Calculated properties

compound  space group  functional  density [g/cm³]  energy relative to competing phases [meV/atom]  cohesion energy [eV/atom]
Rb3PdH5  P4/mbm  PBE  3.26  7  2.18